Calculated properties

GGA-PBEsol predicts that LaGdO3 [P2/c] has an average of the 6 shortest interatomic distances from the Gd site of 2.352 Å.

GGA-PBEsol gives Gd<sub>6</sub>GeTe<sub>3</sub>Se<sub>2</sub> [#12] (remark: not the ground state) an average of the 6 shortest interatomic distances from the Gd site of 2.993 Å.